GGA-PBE gives NVW (space group R3m) a ΔEf of -0.46 eV atom⁻¹. DFT-LDA gives InPd2Y (space group Fm-3m) a ΔEf of -0.86 eV atom⁻¹. PET-OMat-S (machine-learned potential) predicts that A15 Nb3Os (space group Pm-3n) has a ΔEf of -0.24 eV atom⁻¹. PET-OMat-S (machine-learned potential) predicts that AlP3Sb2 (space group I-4m2) has a ΔEf of 0.12 eV atom⁻¹. GGA-PBEsol gives mercury sulfide (space group P63/mmc) a ΔEf of 0.03 eV atom⁻¹. When HgS (α, P3121) is measured, the formation enthalpy is -58 kJ/mol. r²SCAN gives ordered KMg0.5Zn0.5F3 (space group Fm-3m) (remark: doubtful: it includes the strain energy of another functional's geometry) a ΔEf of -3.19 eV atom⁻¹. GGA-PBE predicts that Al2CuIr (space group P4/mmm) has a ΔEf of -0.57 eV atom⁻¹. r²SCAN gives tin triphosphide (space group R-3m) a ΔEf of -0.03 eV atom⁻¹.